DFT results

r2SCAN + spin-orbit coupling run on tetragonal Mn₂FeCuN [P4/mmm] finished: anisotropy constant K = -1.05 MJ/m³, magnetic anisotropy ΔE = -0.13 meV per magnetic atom, spin contribution to the magnetization = 1.93 T